First-principles data

PBEsol on rescaled r2SCAN geometries predicts that a free-standing (111) slab, 1.24 nm thick, of titanium silicide TiSi2 (Fddd) (a < b < c setting, 20 atomic layers, Si-terminated on both faces with the cut 0.28 Å above the next Si layer, ordered O adlayer of 4.4 atoms/nm² on the top face) (remark: this method missed its lab check on elements' work functions; partly reconstructed from the ideal cut) has a mean work function φ (upper and lower surfaces) of 5.04 eV. rev-vdW-DF2 predicts that the reaction SiH3N(CH3)2* → N(CH3)2* + SiH3* on Si-terminated CoSi2(111) precovered with 4.0 (Cp) per nm² (surface cell area 1.49 nm²) (remark: the layer has a lower arrangement that the search missed; the barrier may be too high, as the path starts above the reactants' lowest state; the barrier may be too low, as DFT didn't follow the whole path) has a d(N–Si) at the transition state for the bond being cleaved of 2.54 angstrom, an imaginary frequency of the transition state (magnitude, rigid slab) of 151 1/cm, a total net Bader charge of the adsorbed species in the TS geometry of 0.04 e and a ΔE_ZPE‡ for the forward reaction of -0.09 eV. DFT-r2SCAN predicts that Al3Sc (Pm-3m) (L12 structure, in tension along [211], other stresses relaxed) has a minimum phonon frequency over q-points commensurate with a small supercell at a tensile strain of 12.5% (excluding acoustic modes at Γ, imaginary given as negative) of 1.82 THz and a minimum phonon frequency over q-points commensurate with a small supercell at a tensile strain of 15% (excluding acoustic modes at Γ, imaginary given as negative) of 0.52 THz. DFT-HSE06 gives the F_O defect in melt-quenched amorphous InGaZnO4 (quench rate: 270 K/ps) (average over 3 sites with 1 In and 1 Ga in the defect anion's first shell, εF at the CBM, chemical potentials ½E(F2) and ½E(O2)) (remark: a learned potential made the glass; not checked against measurements) a formation energy in charge state +1 of -1.04 eV.